Simulation summary

According to DFT (LDA), In3 Se1 in Imm2 has a density of states within about 0.2 eV of the Fermi level of 0.331 states/eV per atom and a mean Fermi velocity of 8.700 10⁵ m/s.

At the DFT-PBEsol level, Co1 Cu2 Sc3 in P4/mmm shows a magnetic moment of 0.03 μB per atom.

According to DFT (r2SCAN), IrCo5 in P-62m has a lattice constant a of 4.398 Å, a lattice constant c of 4.085 Å, a density of 11.82 g/cm³ and a mean distance to the nearest neighbour of 2.508 Å.

At the DFT-PBEsol level, Ag1 H6 Ir1 Li2 in P-3m1 (remark: without LO-TO splitting) shows a highest zone-center phonon of 2030 cm⁻¹.

According to rev-vdW-DF2, ordered Ga0.75Al0.25Se0.5S0.5 in P3m1 (remark: without LO-TO splitting) has a highest zone-center phonon of 425 cm⁻¹.

According to hybrid DFT (HSE06), Mn6 N2 Sn1 Zn1 in P4/mmm (+3% [100] uniaxial strain) has a theoretical band gap of 0.00 eV.

At the DFT-PBEsol level, O5 Sn1 W1 in C2 (+1% [010] uniaxial strain) shows a hole mass (harmonic mean over directions) of 2.987 m_e, an energy relative to the unstrained cell of 0.402 meV/atom and a uniaxial stress, positive in tension of 1.323 GPa.

At the DFT (r2SCAN) level, Ge7Si6C in R3m shows a lattice constant a of 3.835 Å, a lattice constant c of 65.84 Å, a density of 4.093 g/cm³, a mean distance to the nearest neighbour of 2.298 Å, a shortest distance from C to its first shell of neighbours of 1.900 Å and a longest distance from C to its first shell of neighbours of 1.900 Å.

At the DFT (r2SCAN) level, Ag1 Cd1 S4 Sb1 in I-4 shows a density of 4.164 g/cm³, a mean distance to the nearest neighbour of 2.414 Å, a lattice constant a of 6.003 Å, a lattice constant c of 10.41 Å and a mean distance from the Sb site to its 4 nearest neighbours of 2.360 Å.

At the MACE-MPA-0 (machine-learned potential) level, Ba1 C2 Ni1 O6 in R-3m (remark: not the ground state) shows a shear modulus (Hill average) of 32.66 GPa, a Young's modulus (Hill average) of 85.63 GPa, an elastic constant C11 of 179.0 GPa, an elastic constant C12 of 68.84 GPa, an elastic constant C13 of 40.58 GPa and an elastic constant C33 of 83.17 GPa.

At the DFT (r2SCAN) level, Cr2 Hf3 In3 in Immm (ISPIN = 1) shows a density of states within about 0.4 eV of the Fermi level of 1.052 states/eV per atom.

According to r2SCAN+D3(BJ), C8H8OS2 in P-1 (+1% biaxial strain in the (001) plane) has an electron effective mass of 4.75 electron masses.

According to DFT (r2SCAN), O6 Te1 W1 in P-3 has a volume of 12.1 Å³ per atom.

According to OFR2, LaZnGe in P63/mmc has a volume of 22.4 Å³ per atom.

At the DFT (r2SCAN) level, Al4 Co1 Cu2 in Cmmm shows a volume of 13.5 Å³ per atom.

According to DFT-PBEsol, S2 Se1 Zn3 in P6_3mc (under 2 GPa pressure) has a theoretical band gap of 1.66 eV.